Mo2SSe3 (#164), P-3m1 ordering, 5% unlike pairs by rev-vdW-DF2 (remark: doubtful: it includes the strain energy of another functional's geometry) → formation enthalpy -0.72 eV per atom
PbGeSi14 (P-42m) by PET-MAD-S 1.6 (machine-learned potential) → formation enthalpy 0.09 eV per atom